Computed values

β-gallium(III) oxide (No. 12), Zn_Ga–C_O, charge +3, at a 4-fold site of Ga and a 3-fold site of O, C1 symmetry, atom: the defect's C, with 3 O as neighbours | r2SCAN meta-GGA | Einstein wavenumber ν̃_E in the stiffest direction with the remaining atoms held fixed: 1303 cm⁻¹ | second-highest vibrational wavenumber from the single-atom partial Hessian (all other atoms frozen): 1184 cm⁻¹ | ν̃_E (softest axis, all other atoms fixed): 693 cm⁻¹
gaseous MoClBr4, name: tetrabromochloromolybdenum | ωB97M-V//ωB97X-D3(BJ) | Mo 4d character of the vertically ionized orbital: 63 % | Br 4p character of the vertically ionized orbital: 35 % | rms radius of the orbital vacated by ionization without geometry relaxation: 1.8 Å
stack of α-In2Se3 (fourfold side down), α-In2Se3 (fourfold side up) and α-In2Se3 (fourfold side down) (bottom to top) in AbBcA BaCcB CaAbC stacking, stacking listed bottom to top, anions in uppercase | rev-vdW-DF2 (remark: not checked against measurements) | valence band maximum with respect to the top-surface vacuum level: -6.419 eV | vacuum-aligned CBM (top-side vacuum reference): -6.073 eV
BN (F-43m), Si on B's site next to interstitial H, in its lowest form at each charge | HSE06 hybrid DFT (remark: the pair may not be bound; not checked against measurements) | ΔV_rel (q = +2, EF = EV): 11.5 Å^3 | Ω_rel for q = +2 with EF at the conduction-band minimum: 12.6 Å^3 | biaxial strain coefficient of the defect formation energy ((001) plane, tensile positive), lowest value over all orientations, charge state +2, Fermi energy at the valence-band edge: -474 meV/% | maximum dE_f/dε over defect orientations for biaxial tensile strain in the (001) plane, q = +2, EF at the VBM: -424 meV/% | rate of change of the formation energy with uniaxial-stress tensile strain along [110], q = +2, Fermi energy at the valence band edge, lowest value over orientations: -311 meV/% | strain coefficient of the formation energy (tension positive) for uniaxial loading along [110] with free lateral relaxation, most positive over orientations, charge +2, Fermi level at EV: -164 meV/%
gas-phase silyl group transfer between MoOCl4 and Si2Cl6 producing MoO(SiCl3)Cl3 and SiCl4 | ωB97M-V//ωB97X-D3(BJ) | transmission coefficient κ (Eckart tunneling, highest TS, 100 °C): 1 | transmission coefficient κ (Eckart tunneling, highest TS, 200 °C): 1 | transmission coefficient κ (Eckart tunneling, highest TS, 300 °C): 1 | transmission coefficient κ (Eckart tunneling, highest TS, 400 °C): 1
baddeleyite-type hafnia, Ta_Hf, total magnetization (μB): 1 for q = 0, 2 for q = -1 | HISS + one-dimensional multiphonon theory with HSE06 coupling (remark: such values missed their lab check badly, and real capture can be far faster) | σn (direct multiphonon, 300 K, q = 0): 3.8e-15 cm²
4H-SiC (P63mc), interstitial N next to interstitial O, 4H polytype, charge 0, spin 1/2, about Cs symmetry, nucleus: Si with 1 N at 1.72 Å and 3 C at 1.84 to 1.88 Å, 1.72 Å from the atom with the most spin | HSE06 hybrid DFT (remark: this charge is never the stable one; the isotropic part lacks core polarization) | ²⁹Si HFC Axx (principal value of smallest magnitude): 14.0 MHz | intermediate-magnitude principal value of the ²⁹Si hyperfine tensor: 14.3 MHz | ²⁹Si A-tensor eigenvalue of greatest magnitude: 14.4 MHz
gaseous Y(OH)3, name: trihydroxoyttrium | ωB97X-D3(BJ) | Y–O distance (center to ligand): 2.037 Å | bond angle ∠(O–Y–O): 120 °
CH2NCCH adsorbed on Ni/Si-terminated NiSi(111) | detailed balance with unit sticking on optB88-vdW//rev-vdW-DF2 (remark: the same calculation in rev-vdW-DF2 missed its lab check on binding energies) | desorption rate constant at 200 °C, log10(k/s⁻¹): -18.1 | desorption rate constant at 300 °C, log10(k/s⁻¹): -11.5 | desorption rate constant at 400 °C, log10(k/s⁻¹): -6.9
SiH2F(a) → SiHF(a) + H(a) on the Si-terminated (110) face of Mo3Si | harmonic transition-state theory on r2SCAN+rVV10//rev-vdW-DF2 (remark: the same calculation in rev-vdW-DF2 missed its lab check on barriers) | log10 of the forward rate constant in s⁻¹ at 200 °C: 12.7 | log10 of the forward rate constant in s⁻¹ at 300 °C: 12.8 | log10 of the forward rate constant in s⁻¹ at 400 °C: 12.9
gas-phase reaction Hf(OMe)3(OEt) → Hf(OMe)2(OEt) + OMe | ωB97M-V//PBE0-D3(BJ) (remark: not checked against measurements) | enthalpy of bond dissociation at 298 K: 483.0 kJ/mol | reaction Gibbs free energy at 298 K and 1 bar: 428 kJ/mol | reaction Gibbs free energy at 500 K and 1 bar: 387 kJ/mol | reaction Gibbs free energy at 700 K and 1 bar: 346 kJ/mol
isolated slab of 6 cation layers cleaved from bulk rutile GeO2 (P42/mnm) along the (101) plane, biaxially strained by +2%, no adsorbates | r2SCAN+rVV10 (remark: not checked against measurements) | effective co-ordination number of cation layer 1, counting inwards from each face and averaging the two: 4.7 | effective co-ordination number of cation layer 2, counting inwards from each face and averaging the two: 5.9 | effective co-ordination number of cation layer 3, counting inwards from each face and averaging the two: 5.9
shorted FeCAP made of (001)-oriented Pca21 Hf0.5Zr0.5O2 and (111)-oriented, titanium-terminated TiN electrodes, 8 cation planes thick, ordered alloy, rock-salt TiN strained to fit the film, abrupt single-domain model, polarization counted from cubic fluorite, with 1/2 O added for each outermost cation at its top interface, polarized away from the top interface, at the interface that the polarization points toward | r2SCAN+rVV10 (remark: not checked against measurements; the film became distorted at an interface; the film reconstructed here) | areal density of Zr(film)–Ti(electrode) contacts: 13.9 per nm² | length of the shortest contact between zirconium in the film and titanium in the electrode: 2.87 Å | average Zr(film)–Ti(electrode) contact distance: 3.37 Å
Ru(0001) (clean surface), methoxo(methyl)bis(methylcyclopentadienyl)hafnium adsorbed on a full inhibitor layer of trimethoxy(propyl)silane (bound by Si(nPr)(OMe)3 → SiC6H15O3* + ½ H2; 1.9 per nm²), less one molecule per cell,, cell footprint 1.57 nm² | r2SCAN+rVV10 (remark: not checked against measurements) | adsorption energy of the intact molecule, negative when bound: -1.73 eV
reaction of the F⁻ anion with the silicon nitride model compound SiF3-NHSiH3 to break the Si–N bond under aqueous conditions, no further explicit waters, etchant at 1 mol/L, associative path | ωB97M-V/SMD//B3LYP-D4 (remark: this method missed its lab check; no saddle was found, so a constrained structure stands in for it; with so few waters the separated reactants lie too high, so the etchant seems too reactive) | ΔE(TS2, Si–N cleavage) relative to separated reactants: 88.5 kJ/mol
a Ga vacancy near the interface of Al2O3 on GaN(0001), 6.1 Å into the GaN from interface 1, the Ga face, (0001), of GaN against Al2O3, at a site bonded to 4 N | HSE06 hybrid DFT (remark: one site in one model; a metastable level; the defect moves or rebonds away from this site; not converged with the cell's size; this method missed its lab check) | (+3/0) charge transition level above the VBM of GaN: 1.02 eV
InGaZnO4 in the amorphous phase, In atom (bonded to 4 O; to 5 O without the defect; 2.82 Å from the defect) at an O vacancy holding two H (charge +2; as one H on metal and a hydroxyl; the missing O was bonded to 2 In, 1 Ga and 1 Zn; nearest metals In at 2.0 Å, Zn at 2.1 Å, Ga at 2.3 Å, In at 2.8 Å and Zn at 3.2 Å) | r2SCAN meta-GGA (remark: such values missed their lab check, which had only other elements; a learned potential made the glass; the sign means little, as η is near 1) | ¹¹⁵In quadrupolar coupling constant C_Q: 257 MHz | quadrupolar asymmetry parameter ηQ: 0.91
an isolated pair of neutral Rh and I atoms, lowest electronic state found, relative to the separate atoms | scalar-relativistic Hartree-Fock (remark: not checked against measurements) | interatomic potential at 0.8 Å: 672.8 eV | interatomic potential at 0.9 Å: 426.0 eV | interatomic potential at 1 Å: 276.5 eV | interatomic potential at 1.1 Å: 180.2 eV | interatomic potential at 1.2 Å: 117.0 eV | interatomic potential at 1.3 Å: 76.48 eV
InAs (F-43m) with Te on 6.25% of the As sites (1.1×10²¹ cm⁻³), periodic array of neutral dopants, at the undoped r2SCAN+rVV10 lattice, no spin-orbit coupling | TASK on r2SCAN geometries (remark: not checked against measurements; the sampled k-points may miss some valleys) | εF − εc for the undoped host with a jellium background at matched electron concentration: 1.399 eV
adsorbed SiCl(CH3)2 on Ni(111) | rev-vdW-DF2 | shortest adsorbate-to-substrate Si–Ni bond distance: 2.20 Å | shortest adsorbate-to-substrate Cl–Ni bond distance: 2.34 Å | d_C–Si of the adsorbed species: 1.88 Å | d_Si–Cl of the adsorbed species: 2.23 Å
ZnCl2 adsorbed on bare bixbyite In2O3(111), coverage 0.56 per nm², intact | r2SCAN+rVV10 | slab deformation energy: 0.48 eV | distortion energy of the adsorbate, E_dist,ads: 1.40 eV | E_int between the deformed adsorbate and surface: -4.23 eV | nonlocal dispersion component of E_ads: -0.30 eV | change in vibrational zero-point energy (ZPE) due to adsorption: 0.01 eV | highest harmonic vibrational frequency of the adsorbate: 635 cm⁻¹
CH3C(CH)CH2* dissociation to CH3C(CH)CH* + H* on the Al3Sc(111) surface exposing both Al and Sc | RPBE//rev-vdW-DF2 (remark: not checked against measurements) | reaction energy at infinite separation of the adsorbed species: -0.33 eV
amorphous SiO2 surface carrying 4.1 × 10¹⁴ OH/cm², band of the O-H stretch of weakly hydrogen-bonded OH bonded to Si (one mode per cell) at the reacting site before the step O-H* + O-Hf(NEtMe)3* → (O)2Hf(NEtMe)2* + HNEtMe (earlier: Hf(NEtMe)4 binds at O-H and loses NEtMe as HNEtMe), cell covering 1.5 square nanometres | DFT (PBEsol) (remark: such values missed their lab check in r2SCAN+rVV10; one small patch, and a learned potential made the glass) | harmonic frequency: 3605 cm⁻¹
MoAl5 (No. 167), orientation-averaged, single crystal, diffuse surface scattering (p = 0) | PBEsol + a Boltzmann size-effect model (remark: not checked against measurements; its bulk resistivity comes from a calculation that missed its lab check) | 295 K resistivity of a 5 nm-thick film: 41.1 μΩ·cm | 295 K resistivity of a 10 nm-thick film: 30.9 μΩ·cm | 295 K resistivity of a 20 nm-thick film: 25.4 μΩ·cm | 295 K resistivity of a 50 nm-thick film: 22.1 μΩ·cm
amorphous SiOCN network in which 11% of the atoms are hydrogen (simulation cell Si40O40N18C10H14), reaction Si-O + H2O → Si-OH + H-O of one molecule with one Si-O bond, one typical site, d(Si–O) = 1.63 Å, ∠Si–O–Si = 126°, attacked Si coordination 2 O + 1 N + 1 C, leaving O coordination 2 Si | r2SCAN on r2SCAN+rVV10 geometries (remark: the same calculation in r2SCAN+rVV10 missed its lab check on reaction energies; the glass is a bond-switching model; the attacked bond doesn't fully break) | product-state energy with the free molecule plus empty glass as the zero of energy (negative = more stable): 1.10 eV
Cu (copper) (No. 225), Cl–Cl solute pair (both atoms on Cu lattice sites), supercell of 108 sites, pair distance 4.85 Å, ideal sites 4.37 Å apart, 2 shared host neighbours | RPBE on rescaled r2SCAN geometries (remark: the same calculation in r2SCAN missed its lab check on indium's pairs in Cu and Ag; the interaction reaches far, so further shells and periodic images may matter) | Eb (positive if bound): -0.068 eV
GaN (gallium nitride), B_Ga, charge 0, atom: N with 4 Ga at 1.93 to 1.94 Å, 3.3 Å from the defect | r2SCAN meta-GGA | QTAIM atomic charge of N in the ground state: -1.61 e | N Bader charge variation ΔQ with respect to the perfect lattice: 0.00 e
amorphous In-Ga-Zn-O (In:Ga:Zn = 3:1:2), Zn atom (bonded to 4 O at 1.89 to 2.16 Å), non-defective cell, melt-quench realization 7 | LAK on r2SCAN geometries (remark: such values missed their lab check; a learned potential made the glass; the sign means little, as η is near 1) | ⁶⁷Zn quadrupole coupling constant (C_Q): -29.4 MHz
gaseous PtOF, name: fluorooxoplatinum | ωB97X-D3(BJ) (remark: a ground state's spin is unsure) | r(Pt-O): 1.743 Å | r(Pt-F): 1.902 Å | F-Pt-O bond angle: 180 °
gas-phase formation of Ta(NH2NH)I4 and HI from TaI5 and N2H4 by protonolysis | PBE0-D3(BJ)//ωB97X-D3(BJ) (remark: the same calculation in ωB97M-V missed its lab check on activation energies) | TS enthalpy at 298 K relative to separated reactants (singlet pathway, step 1 of 2): -51.6 kJ/mol
bare GaAs(110), reacted SiH2Cl2 (split into ClH2Si (on As) and Cl (on Ga)), coverage 0.74 per nm² | r2SCAN on r2SCAN+rVV10 geometries (remark: other products may be lower) | change in vacuum level on adsorption (after minus before): 0.13 eV
the reaction ring-C6* → chain-C6* on Si-terminated tetragonal WSi2(112), chain-C6: a chain of bare carbon atoms, ring-C6: a ring of bare carbon atoms | harmonic transition-state theory on RPBE//rev-vdW-DF2 | 300 °C reverse rate constant, log10(k/s⁻¹): -10.5